Calculated properties

We ran transition-state theory on optB88-vdW//r2SCAN+rVV10 on MoCl5 adsorbed on a full inhibitor layer of butanethiol (bound by BuSH + F* → C4H9S* + HF; 4.2 per nm²), less one molecule per cell, on a-HfO2 with 6.7 F/nm² (surface cell area 1.19 nm², p = 10 Pa) (remark: not checked against measurements; one patch of a glass that a learned potential made; the slab has a lower form; with estimated vibrations) and found that its log10 of the equilibrium fractional coverage of the molecular (non-dissociated) precursor state at 400 °C, ignoring its reactions is -6.2.
We ran transition-state theory on optB88-vdW//r2SCAN+rVV10 on the reaction Si(OH)(OtBu)3 → Si(OtBu)3* + OH* (Si(OH)(OtBu)3 = tris(tert-butoxy)(hydroxy)silane) at a full inhibitor layer of butanethiol (bound by BuSH → C4H9S* + ½ H2; 5.9 per nm²), less one molecule per cell, on bare Mo(110) (1.54 nm² cell, gas at 10 Pa) (remark: not checked against measurements; a structure isn't fully relaxed; a surface atom is drawn up, over an unknown barrier; from a constrained structure, not a true saddle; the final products' energy is unknown; with estimated vibrations) and found that its common logarithm of the net per-site reaction rate in s⁻¹ at 150 °C, competition from other reactions ignored is -80.1, its common logarithm of the net per-site reaction rate in s⁻¹ at 250 °C, competition from other reactions ignored is -65.5 and its common logarithm of the net per-site reaction rate in s⁻¹ at 350 °C, competition from other reactions ignored is -55.6.
We ran optB88-vdW//r2SCAN+rVV10 on the reaction Ru(EtCp)2 → C14H17Ru* + H* (by C-H scission; Ru(EtCp)2 = bis(ethylcyclopentadienyl)ruthenium) at a full inhibitor layer of octylphosphonic acid (bound by OctPO3H2 → PC8H18O3* + ½ H2; 5.7 per nm²) on clean Ru(0001) (surface cell area 1.57 nm²) (remark: not checked against measurements; a structure isn't fully relaxed; a surface atom is drawn up, over an unknown barrier; from a constrained structure, not a true saddle) and found that its energy of the transition state with respect to the separated reactants is 11.71 eV, its surface reaction barrier starting from the adsorbed state is 12.37 eV and its change in transition-state energy due to the inhibitor (inhibited − uninhibited, most favorable site on each) is 13.39 eV.
We ran optB88-vdW//r2SCAN+rVV10 on the reaction N-H* + HfCp(NMe2)3 → N-Hf(NMe2)3* + CpH (HfCp(NMe2)3 = (cyclopentadienyl)tris(dimethylamido)hafnium) on (NH2 + H)/Si(100)-(2×1) (1 NH2 and 1 H per dimer, all NH2 on the same side of the row) (surface cell area 1.18 nm²) (remark: r2SCAN+rVV10 missed its lab check on barriers; a higher saddle may lie on the way; crowded by its periodic images) and found that its surface reaction barrier starting from the adsorbed state is 1.43 eV and its energy of the transition state with respect to the separated reactants is 0.51 eV.
When the reaction O-[C3H9Si]* + GaMe3 → O-GaMe2* + [C3H9Si]Me (GaMe3 = trimethylgallium) at a full inhibitor layer of (dimethylamino)trimethylsilane (bound by SiMe3(NMe2) + H* → SiC3H9* + C2H7N; 2.8 per nm²), less one molecule per cell, on a-SiO2 with an OH site density of 4.1 sites/nm² (surface cell area 1.45 nm², p = 10 Pa) is calculated with transition-state theory on ωB97M-V//r2SCAN+rVV10 (remark: not checked against measurements; includes a rearrangement of the surface; one patch of a glass that a learned potential made; the slab has a lower form; with estimated vibrations), the common logarithm of the net per-site reaction rate in s⁻¹ at 150 °C, competition from other reactions ignored is -20.6, the common logarithm of the net per-site reaction rate in s⁻¹ at 250 °C, competition from other reactions ignored is -17.1 and the common logarithm of the net per-site reaction rate in s⁻¹ at 350 °C, competition from other reactions ignored is -14.6.
We ran optB88-vdW//r2SCAN+rVV10 on the reaction C5H7N2* + H2O → IMe + OH* at a full inhibitor layer of 1,3-dimethylimidazol-2-ylidene (bound by IMe → C5H7N2* + ½ H2; 3.4 per nm²) on clean W(110) (surface cell area 1.48 nm²) (remark: r2SCAN+rVV10 missed its lab check on layers' densities and losses) and found that its ΔEr for non-interacting reactants going to non-interacting products, with the surface annealed is 0.73 eV.
We ran rev-vdW-DF2//r2SCAN+rVV10 on the reaction Ru(acac)2* + H2 → RuH(acac)* + Hacac on amorphous Ta2O5 with 4.7 OH per nm², carrying the product of O-H* + Ru(acac)3 → O-Ru(acac)2* + Hacac (surface cell area 1.27 nm²) (remark: not checked against measurements; one patch of a glass that a learned potential made; the slab has a lower form) and found that its energy of desorption of the volatile product is 0.54 eV.
When the reaction [C4H9S]* + AlEt3 → Et* + [C4H9S]AlEt2 (AlEt3 = triethylaluminium) at a full inhibitor layer of butanethiol (bound by BuSH → C4H9S* + ½ H2; 6.1 per nm²) on clean Cu(111) (surface cell area 1.48 nm², p = 10 Pa) is calculated with transition-state theory on rev-vdW-DF2//r2SCAN+rVV10 (remark: not checked against measurements; a higher saddle may lie on the way; a surface atom is drawn up, over an unknown barrier; an inhibitor lifts off the surface, over an unknown barrier; an unconfirmed saddle; with estimated vibrations), the kB T² d ln k/dT for the reaction from the adsorbed state at 250 °C is 1.83 eV, the log10 of the forward rate constant from the adsorbed state (s⁻¹) at 250 °C is -5.1, the log10 of the reverse rate constant in s⁻¹ at 250 °C is 9.5 and the decadic logarithm of the reaction probability per incident molecule at 250 °C is -19.3.
When the reaction F* + MoO2Cl2 → MoO2FCl2* (bound by one of its O in the place of that F) on F/TiN(111) (1 ML, adsorbed at the next-layer N sites) (surface cell area 0.93 nm², p = 10 Pa) is calculated with transition-state theory on rev-vdW-DF2//r2SCAN+rVV10 (remark: this method missed its lab check on sticking probabilities; a higher saddle may lie on the way; includes a rearrangement of the surface; other bonds change too; the product can fall back, so it assumes a further step that takes 1 s; the saddle may be that of another motion), the common logarithm of the net per-site reaction rate in s⁻¹ at 150 °C, competition from other reactions ignored is -2.3, the common logarithm of the net per-site reaction rate in s⁻¹ at 250 °C, competition from other reactions ignored is -4.4, the common logarithm of the net per-site reaction rate in s⁻¹ at 350 °C, competition from other reactions ignored is -5.8 and the common logarithm of the net per-site reaction rate in s⁻¹ at 450 °C, competition from other reactions ignored is -6.7.
We ran r2SCAN+rVV10 on H2 adsorbed on amorphous WO3 with 4.1 OH per nm² (a model of tungsten's native oxide), carrying the product of Ru(PhEt)(Et-chd) → Ru(PhEt)* + Et-chd (surface cell area 1.46 nm²) (remark: one patch of a glass that a learned potential made; the precursor's own reaction is doubtful) and found that its shortest hydrogen–oxygen distance, from the molecule to the surface is 2.50 Å and its net Bader charge on the adsorbed molecule is 0.00 e.
When the reaction O-H* + MoOCl4 → O-MoOCl3* + HCl on Si0.5Ge0.5(100) with Si-OH and Ge-H on every dimer, zigzagging between the two sides of the row (surface cell area 1.22 nm², p = 10 Pa) is calculated with transition-state theory on r2SCAN+rVV10 (remark: this method missed its lab check on sticking probabilities; one random arrangement of the alloy), the log10 of the reverse rate constant in s⁻¹ at 250 °C is 11.2 and the decadic logarithm of the reaction probability per incident molecule at 250 °C is 0.0.
When the reaction [C4H9S]* + Hf(NMe2)4 → NMe2* + [C4H9S]Hf(NMe2)3 (Hf(NMe2)4 = tetrakis(dimethylamido)hafnium) at a full inhibitor layer of butanethiol (bound by BuSH → C4H9S* + ½ H2; 6.5 per nm²) on bare NiAl(110) (0.92 nm² cell, gas at 10 Pa) is calculated with transition-state theory on optB88-vdW//r2SCAN+rVV10 (remark: not checked against measurements; a higher saddle may lie on the way; a surface atom is drawn up, over an unknown barrier; an inhibitor lifts off the surface, over an unknown barrier; from a constrained structure, not a true saddle; includes a rearrangement of the surface; the products lie above the transition state; the top may be a constrained point on the way into the layer; with estimated vibrations), the log10 of the reverse rate constant in s⁻¹ at 250 °C is 11.2 and the decadic logarithm of the reaction probability per incident molecule at 250 °C is -22.5.